Calculated properties

Calculations on Al2NbZr3C2 (P-3m1) (P-3m1 order with 17% unlike pairs) with MS0 (remark: doubtful: it includes the strain energy of another functional's geometry) yield an enthalpy of formation of -0.7 eV/atom.

Calculations on CuPtBa2 (Amm2) with PET-OMAD-S (machine-learned potential) yield an enthalpy of formation of -0.4 eV/atom.

Calculations on Sn4ReNb3W4 (Amm2) with r2SCAN meta-GGA yield an enthalpy of formation of 0.0 eV/atom.

With GLLB-SC, we obtain for In2AgLiSe4 (I-4) (+1% biaxial strain in the (100) plane) an orientationally averaged effective hole mass (harmonic average) of 0.456 mₑ.

Calculations on NiCaF5 (Immm) with r2SCAN meta-GGA yield a V/N of 14 A^3/atom.

With DFT-LDA, we obtain for BiIn4Ag2SbSe4 (C222) an enthalpy of formation of -0.2 eV/atom.

Calculations on Co3NiGe3Si (R3) with HSE12s yield a V/N of 11 A^3/atom.

With DFT (PBEsol), we obtain for La4GeP2Se (P2/m) a V/N of 27 A^3/atom.

Calculations on PtSn3S6Se2 (C2/m) with DFT-LDA (remark: doubtful: it includes the strain energy of another functional's geometry) yield an enthalpy of formation of -0.5 eV/atom.

Calculations on B4NP2As (Pmm2) (at 3 GPa) with GFN1-xTB (tight binding) (remark: doubtful: it relaxed to a cell whose proportions differ from the given one's by over 8%) yield a V/N of 13 A^3/atom.

With DFT (PBEsol), we obtain for Co3Fe2Mn2 (Cm) a D(E) averaged from about 0.2 eV below to about 0.2 eV above EF of 1.377 states/eV per atom, a spin polarization near EF of 4.73 % and a max. atomic spin moment ms of 2.277 μ_B.

Calculations on UAu2Si2 (I4/mmm) with DFT-LDA yield a magnetic moment of 0.0 μB/atom.